First-principles data

Crystal & System & Method & Remark & log10 of the pseudo-first-order rate constant in s⁻¹ at 100 Pa of co-reactant and 200 °C & log10 of the pseudo-first-order rate constant in s⁻¹ at 100 Pa of co-reactant and 300 °C & log10 of the pseudo-first-order rate constant in s⁻¹ at 100 Pa of co-reactant and 400 °C \\
\hline
gas-phase reaction V(NEtMe)4 + HF → VF(NEtMe)3 + HNEtMe & - & transition-state theory on ωB97M-V//PBE0-D3(BJ) & not checked against measurements; the reactants first form a complex; the barrier from the reactants' complex may be much higher & 5.0 & 4.5 & 4.1 \\
gas-phase reaction Mo(iPr-amd)3 + H2 → MoH(iPr-amd)2 + HiPr-amd & iPr-amd: N,N'-diisopropylacetamidinato & transition-state theory on ωB97M-V//PBE0-D3(BJ) & not checked against measurements; the saddle lies below the separated products; oxidative addition wasn't searched & -8.0 & -6.0 & -4.5 \\
the gas-phase reaction P(OMe)3 + H2O → P(OH)(OMe)2 + MeOH & - & transition-state theory on ωB97M-V//PBE0-D3(BJ) & not checked against measurements; the barrier from the reactants' complex may be much higher & -15.3 & -12.3 & -10.1 \\
gas-phase reaction Ir(EtCp)(chd) + NH3 → Ir(NH2)(chd) + EtCpH & chd: 1,3-cyclohexadiene & transition-state theory on ωB97M(2)//PBE0-D3(BJ) & not checked against measurements; the saddle lies below the separated products; the barrier from the reactants' complex may be much higher & -17.6 & -14.2 & -11.7 \\